Simulation summary

Task: estimate the derived from r²SCAN, and from the RPA on the lowest face (on RPBE's orbitals, with r²SCAN's relaxation) result for GaAlN2 (P3m1).
Answer: Griffith toughness by the RPA 1.154 MPa √m

Task: estimate the derived from r²SCAN, and from the RPA on the lowest face (on RPBE's orbitals, with r²SCAN's relaxation) result for chalcopyrite BeSiAs2 (I-42d).
Answer: Griffith toughness by the RPA 0.6 MPa √m

Q: What does derived from r²SCAN, and from the RPA on the lowest face (on RPBE's orbitals, with r²SCAN's relaxation) give for rock-salt calcium polonide?
A: The Griffith toughness by the RPA is 0.211 MPa √m.

Q: What does derived from r²SCAN, and from the RPA on the lowest face (on RPBE's orbitals, with r²SCAN's relaxation) give for wurtzite GaP (P63mc)?
A: The Griffith toughness by the RPA is 0.513 MPa √m.

Task: estimate the derived from r²SCAN, and from the RPA on the lowest face (on RPBE's orbitals, with r²SCAN's relaxation) result for fluorite calcium fluoride.
Answer: Griffith toughness by the RPA 0.332 MPa √m

Task: estimate the derived from r²SCAN, and from the RPA on the lowest face (on RPBE's orbitals, with r²SCAN's relaxation) result for TiGeO4 (Cmmm).
Answer: Griffith toughness by the RPA 0.763 MPa √m